Relaxed structures from a DFT study of these cases:
- bulk tetragonal (P4mm) BaTiO3; stress-free
- bulk rutile IrO2; stress-free
- a shorted capacitor of tetragonal (P4mm) BaTiO3 (001) between O-ended IrO2(110) electrodes; 11 cation planes thick, ending in TiO2, rutile IrO2 strained to fit the film, abrupt single-domain model

They can include metastable forms, forms that only their symmetry keeps from distorting, and reference structures, such as a clean host or a free molecule. Many lattices were held, and may come from another functional. Learned potentials proposed many of the starting structures, and made any amorphous part.

A periodic stack of film and electrode (25 Ba, 24 Ir, 133 O and 30 Ti atoms), relaxed in r2SCAN+rVV10 with its third lattice vector free, with forces of up to 0.28 eV/Å left:
212
Lattice="3.9652 7.9304 0 -7.9304 3.9652 0 4.0416 -0.0944 32.8167" pbc="T T T"
O 2.05 5.991 0.037
O -2.022 9.847 0.044
O 0 1.983 1.923
O -1.968 3.961 1.903
O 2.007 3.96 1.946
O -3.922 5.926 1.924
O -0.014 5.915 1.937
Ti -2.017 9.917 1.87
O 0.043 9.928 1.949
O -5.944 3.938 1.96
Ti -5.961 5.924 2.001
Ti 1.989 5.888 1.967
O -1.953 7.891 1.982
O 1.987 7.97 1.967
O -3.932 9.897 2.017
Ti -2.009 1.941 2.136
Ti -1.965 5.947 2.137
O -1.974 1.966 3.945
O -5.939 5.931 3.889
O -1.974 5.931 3.944
Ba -3.957 3.948 4.015
Ba 0.008 3.948 4.03
O 1.991 5.931 3.955
Ba -3.957 7.914 4.012
Ba 0.008 7.914 4.021
Ba 3.973 7.914 4.011
O -1.975 9.897 4.063
Ti -1.979 9.899 5.918
O 0.004 1.969 5.989
O -5.944 3.952 6.013
O -1.979 3.952 5.996
O 1.986 3.952 5.989
O -3.961 5.934 5.988
O 0.004 5.934 5.997
O -1.979 7.917 6.023
O 1.986 7.917 5.996
O -3.962 9.899 6.022
O 0.004 9.899 6.021
Ti -1.979 1.969 6.134
Ti -5.944 5.934 6.104
Ti -1.979 5.934 6.137
Ti 1.986 5.934 6.062
O -1.983 1.972 7.976
O -5.948 5.937 7.959
O -1.983 5.937 7.979
O 1.982 5.937 7.972
Ba -3.966 7.92 8.049
Ba 3.965 7.92 8.048
Ba -3.966 3.955 8.059
Ba -0.001 3.955 8.07
Ba -0.001 7.92 8.054
O -1.984 9.903 8.109
O -0.005 1.975 10.035
O -1.988 3.958 10.042
O 1.978 3.958 10.03
O -3.97 5.94 10.035
O -0.005 5.94 10.037
O 1.978 7.923 10.032
Ti -1.987 9.905 9.967
O -5.953 3.958 10.061
Ti 1.977 5.941 10.125
O 3.96 5.941 10.062
O -1.988 7.923 10.069
O -0.005 9.906 10.066
Ti -1.988 1.975 10.165
Ti 1.977 1.975 10.155
Ti -1.988 5.941 10.168
O -1.992 1.978 12.017
O 1.973 1.978 12.001
O -1.992 5.944 12.028
O 1.973 5.944 11.998
Ba -3.975 3.961 12.097
Ba -0.01 3.961 12.105
Ba -3.975 7.926 12.09
Ba -0.01 7.926 12.086
Ba 3.956 7.926 12.087
O -1.992 9.909 12.164
O 1.972 7.959 14.039
Ti -1.96 9.883 14.045
O -0.025 2 14.09
O -5.976 3.977 14.091
O -2.014 3.973 14.119
O 1.964 3.98 14.067
O 3.947 5.949 14.116
O -3.975 5.954 14.086
O -0.059 5.952 14.075
O -0.013 9.92 14.117
Ti -1.963 1.934 14.208
Ti 1.976 1.936 14.207
Ti -1.975 5.908 14.214
Ti 2.025 5.925 14.172
O -1.992 7.947 14.152
O 1.983 1.934 16.026
O 1.949 6.015 15.981
Ba -4.037 3.974 16.103
Ba 0.058 3.972 16.082
Ba 3.915 3.962 16.087
O -1.991 5.929 16.121
Ba 0.049 7.878 16.077
O 1.964 9.826 16.07
Ba 3.98 7.876 16.233
O -1.944 9.997 16.192
O -1.963 4.014 17.87
O -2.012 7.829 17.873
O 0.044 9.867 17.939
O -0.242 1.943 18.005
O 1.982 3.987 18.014
O 4.201 5.944 18.077
Ti -1.842 9.559 18.126
Ti -2.127 2.295 18.205
Ti -1.973 5.927 18.291
Ti 1.331 2.325 18.76
Ti 2.634 5.584 18.862
O 1.804 0.618 19.174
O -0.492 6.104 19.245
O 2.212 7.34 19.162
O -3.426 5.744 19.277
O -1.495 9.465 20.034
O -2.389 2.379 20.053
O 0.566 3.333 20.122
O 3.489 4.495 20.123
O -4.502 3.79 21.24
O 1.398 5.745 21.222
Ir -0.467 6.385 21.249
O 4.382 6.773 21.197
Ir 2.495 7.404 21.196
O 0.619 8.034 21.245
Ir 5.524 8.392 21.212
O 3.636 9.021 21.23
O 2.662 2.099 21.331
Ir -0.95 2.91 21.349
O -1.566 4.748 21.306
Ir 5.003 4.953 21.337
Ir -3.413 5.438 21.271
O -2.313 7.077 21.33
Ir 0.037 9.877 21.29
Ir 2.031 3.918 21.382
O -1.432 9.406 22.533
O 1.515 10.348 22.537
O 0.532 3.411 22.577
O 3.522 4.447 22.574
O -0.441 6.404 23.246
O 2.535 7.383 23.215
O 5.505 8.343 23.224
O -3.408 5.361 23.259
Ir 3.024 0.921 24.484
O -0.56 1.766 24.478
O 2.42 2.758 24.493
Ir 0.549 3.403 24.511
O -1.314 4.052 24.51
Ir 3.527 4.4 24.511
O 1.657 5.045 24.508
Ir -1.925 5.885 24.491
O 4.634 6.036 24.497
Ir 1.053 6.881 24.478
O -2.539 7.716 24.49
Ir 4.019 7.865 24.468
O 0.436 8.709 24.479
Ir -1.428 9.355 24.494
Ir 1.538 10.344 24.496
O -0.326 10.989 24.503
O -3.408 5.365 25.728
O -0.442 6.404 25.726
O 2.543 7.377 25.715
O 5.496 8.352 25.716
O 0.572 3.366 26.448
O -1.432 9.343 26.449
O 1.557 10.314 26.447
O 3.526 4.398 26.45
O 2.681 2.062 27.672
Ir -0.892 2.861 27.67
Ir 2.047 3.882 27.672
O -1.534 4.699 27.69
Ir 4.989 4.905 27.679
Ir -3.394 5.389 27.729
O 1.413 5.703 27.658
Ir -0.442 6.341 27.727
O 4.395 6.73 27.725
O -2.302 7.031 27.709
Ir 2.514 7.353 27.733
O 0.642 7.987 27.697
Ir 5.544 8.342 27.732
O 3.664 8.964 27.732
Ir 0.061 9.829 27.661
O -0.515 11.673 27.682
O 0.624 3.239 28.892
O 3.468 4.524 28.895
O -1.461 9.422 28.905
O 1.59 10.243 28.89
O 4.519 1.672 29.727
O -0.41 6.054 29.721
O 2.275 7.28 29.7
O 5.8 8.397 29.696
Ti 1.537 2.06 30.563
Ti 2.579 5.677 30.558
Ti -1.908 5.84 30.679
Ti 1.931 10.118 30.735
O 2.055 3.868 30.841
Ti 6.154 5.532 30.789
O 4.354 5.982 30.894
O 3.729 9.673 30.903
O -1.848 3.908 31.017
O -1.969 7.772 31.014
O 0.094 9.793 31.014
O 2.074 1.712 32.314
O 2.054 6.019 32.315
O -1.898 5.837 32.719
Ba 3.979 -0.051 32.788
Ba 3.99 3.81 32.807
Ba 0.137 3.915 32.806
Ba 0.126 7.758 32.795
Ba 4.06 7.813 32.793
